compound	space group	theory	remark	highest phonon wavenumber at q = 0 (without LO–TO splitting) [cm^-1]
ordered Cd$_{0.6}$Zn$_{0.4}$Se$_{0.2}$Te$_{0.8}$	No. 119	MACE-MPA-0 (machine-learned potential)	without LO-TO splitting	187